Simulation summary

Q: What does r²SCAN give for pyrite-type CdS₂?
A: The calculated electronic band gap is 1.59 eV.

Task: estimate the r²SCAN+U+rVV10 result for I₈LiV₃ [R3̄m].
Answer: m(V) 2.52 μ_B

Q: What does r²SCAN give for InO₃Pr [Pnma]?
A: The mean Bader atomic volume of praseodymium is 17.1 Å³, the mean Bader atomic volume of indium is 11.3 Å³ and the mean Bader atomic volume of oxygen is 13.7 Å³.

Q: What does r²SCAN give for Ti2Ge3Si [Pmma]?
A: The electric field gradient Vzz at Si is -3.47 ×10²¹ V/m² and the ηQ(Si) is 0.02.

Task: estimate the r²SCAN result for CoGePt₆ [Fmmm].
Answer: electron occupation of the 3d subshell per cobalt atom 7.6, Co 3d-band center vs. EF (occupied states) -2.41 eV, electron occupation of the 5d subshell per platinum atom 9.0, Pt 5d-band center vs. EF (occupied states) -3.36 eV, electron occupation of the 4s subshell per germanium atom 1.4 and Ge 4s-band center vs. EF (occupied states) -9.81 eV

Task: estimate the r²SCAN result for Ag₄Al₂La₃ [C2/m].
Answer: N_5d(EF) of La in states/(eV·La atom) 1.10, N_4f(EF) of La in states/(eV·La atom) 0.14, N_4d(EF) of Ag in states/(eV·Ag atom) 0.071 and N_3p(EF) of Al in states/(eV·Al atom) 1.10

Task: estimate the r²SCAN result for Ca2Zn4InGa3 [P-4m2].
Answer: Zn–Ga nearest-neighbor distance 2.44 Å, Zn–In nearest-neighbor distance 2.68 Å and Ca–Ga nearest-neighbor distance 3.21 Å

Q: What does r²SCAN give for AgPtF6 [C2/c]?
A: The electric field gradient Vzz at Ag is -20.4 ×10²¹ V/m² and the ηQ(Ag) is 0.06.

Task: estimate the r²SCAN result for NbNiTi₄ [P4/mmm].
Answer: Ti–Ni nearest-neighbor distance 2.60 Å, nearest-neighbour spacing d(Ti–Ti) 2.81 Å and nearest-neighbour spacing d(Nb–Nb) 2.95 Å

Task: estimate the r²SCAN result for LiNb₃O₈ [C2/c].
Answer: hole mass 6° off the a-axis 1.5 m0, hole effective mass at 6° from the c* axis 4.3 m0 and mh* along b 8.7 m0

Task: estimate the r²SCAN+rVV10 result for I₆PdPu [C2/m].
Answer: calculated smallest direct band-gap energy Eg,dir 0.56 eV and calculated band gap in the presence of spin-orbit coupling 0.49 eV

Task: estimate the r²SCAN result for GdCoGa2 [Cmmm].
Answer: electron occupation of the 5d subshell per gadolinium atom 2.1, Gd 5d-band center vs. EF (occupied states) -2.28 eV, electron occupation of the 4f subshell per gadolinium atom 7.0, Gd 4f-band center vs. EF (occupied states) -5.23 eV, electron occupation of the 3d subshell per cobalt atom 7.9 and Co 3d-band center vs. EF (occupied states) -1.84 eV